Computed values

compound, case, theory, remark, enthalpy change of the reaction at 298 K [eV]
reaction 9 Cu(dmap)2(g) + 22 [Al(CH3)2Cl]2(g) → Cu9Al4(s) + 18 Al(dmap)(CH3)2(g) + 22 Al(CH3)Cl2(g) + 30 CH3(g), dmap: 1-dimethylamino-2-propoxide, ωB97M(2) with measured sublimation enthalpies and rev-vdW-DF2's formation energy of the solid, the same calculation in ωB97M-V missed its lab check, 39.55